First-principles data

K₂TeCl₅ (Cmcm) by r2SCAN+rVV10 => average K Bader charge 0.87 e, average Te Bader charge 1.39 e, average Cl Bader charge -0.63 e